First-principles data

With PBEsol+D3(BJ), we obtain for Be2Si2P3Sb [C2] a hole effective mass mh* harmonically averaged over directions of 0.258 m_e.

Experimentally, MgSiO3 (orthorhombic) has a Poisson's ratio of 0.216 (single crystal, 298 K, Hill average from single-crystal elastic constants, Brillouin scattering). Experimentally, MgSiO3 (perovskite, Pnma) has a shear modulus of 175 GPa (298 K) and a longitudinal speed of sound of 10.88 km/s (298 K). Experimentally, MgSiO3 (phase not stated) has a Young's modulus of 90 GPa (ceramic). With r2SCAN, we obtain for MgSiO3 [C2/m] a hole effective mass mh* harmonically averaged over directions of 2.584 m_e, a G_VRH of 94.38 GPa, a VRH-averaged elastic modulus E of 232.6 GPa, a Poisson's ratio (Voigt–Reuss–Hill average) of 0.232 and a polycrystalline longitudinal elastic wave velocity vl of 8.980 km/s.

With PBEsol, we obtain for Ca2SrZr2O7 [I4/mmm] a hole effective mass mh* harmonically averaged over directions of 1.344 m_e.

Calculations on LiO2Cl [C2/c, monoclinic] with r2SCAN yield a hole effective mass mh* harmonically averaged over directions of 2.866 m_e, a G_VRH of 16.02 GPa, a VRH-averaged elastic modulus E of 41.67 GPa, a Poisson's ratio (Voigt–Reuss–Hill average) of 0.301 and a polycrystalline longitudinal elastic wave velocity vl of 4.694 km/s.

Calculations on TiZrSnS6 [Cm] with r2SCAN+D3(BJ) yield a hole effective mass mh* harmonically averaged over directions of 0.931 m_e and a maximum zone-centre phonon frequency ω_max of the modelled cell of 363.7 cm^-1.

Calculations on H5NI2 [Imm2] with LDA (remark: doubtful) yield a hole effective mass mh* harmonically averaged over directions of 0.957 m_e.

With TASK, we obtain for Cd2HgZnS3Se [Pm] a hole effective mass mh* harmonically averaged over directions of 0.440 m_e.

Calculations on CsNaZn2P2 [P-3m1] with mBJ yield a hole effective mass mh* harmonically averaged over directions of 0.312 m_e.

Calculations on AlGa4ScN6 [P3m1, trigonal] with r2SCAN+rVV10+SOC yield a hole effective mass mh* harmonically averaged over directions of 0.660 m_e.

With v2-sregTM, we obtain for Mg3BeS4 [Cm, monoclinic] a hole effective mass mh* harmonically averaged over directions of 0.730 m_e.

With PBEsol, we obtain for LuCsSeTe [R3m, rhombohedral] a hole effective mass mh* harmonically averaged over directions of 0.402 m_e, a G_VRH of 19.47 GPa, a VRH-averaged elastic modulus E of 49.08 GPa, a C11 of 58.22 GPa and a C12 of 20.83 GPa.

Calculations on ZnYSbO [P4/nmm, tetragonal] with mBJ yield a hole effective mass mh* harmonically averaged over directions of 0.344 m_e.

Calculations on PbHg4S5 [Imm2] with PBEsol yield a hole effective mass mh* harmonically averaged over directions of 1.769 m_e.

With LDA, we obtain for Rb2TeO4 [I-42m, tetragonal] (remark: doubtful) a hole effective mass mh* harmonically averaged over directions of 6.937 m_e.

With r2SCAN, we obtain for CuYTe2 [P-3m1, trigonal] a hole effective mass mh* harmonically averaged over directions of 0.262 m_e.

With PBEsol, we obtain for MgCd3Te3Se [R3m] a hole effective mass mh* harmonically averaged over directions of 0.219 m_e, a G_VRH of 13.72 GPa, a VRH-averaged elastic modulus E of 37.11 GPa, a C11 of 62.97 GPa and a C12 of 31.76 GPa.

Calculations on CdZn3SeTeS2 [Pmm2] with GLLB-SC (remark: doubtful) yield a hole effective mass mh* harmonically averaged over directions of 0.318 m_e.

Calculations on Sc2InGa2N5 [C2/m] with r2SCAN+D3(BJ)-ATM (remark: doubtful) yield a hole effective mass mh* harmonically averaged over directions of 0.536 m_e.

Calculations on CoNbSi [F-43m, cubic] with EV93 yield a hole effective mass mh* harmonically averaged over directions of 0.566 m_e.

Calculations on CaHgC4N4S4 [I-4, tetragonal] with r2SCAN (remark: doubtful) yield a hole effective mass mh* harmonically averaged over directions of 3.333 m_e.

Calculations on Ga2AlAg3O6 [C2/m, monoclinic] with PBEsol (remark: doubtful) yield a hole effective mass mh* harmonically averaged over directions of 0.687 m_e.

With r2SCAN, we obtain for HgZn4SSe4 [I-4m2] a hole effective mass mh* harmonically averaged over directions of 0.278 m_e.

Calculations on InTaF6 [Fm-3m, cubic] with r2SCAN yield a hole effective mass mh* harmonically averaged over directions of 1.207 m_e.

With TASK, we obtain for PbCdK2O4 [I-42m, tetragonal] (remark: doubtful) a hole effective mass mh* harmonically averaged over directions of 2.958 m_e.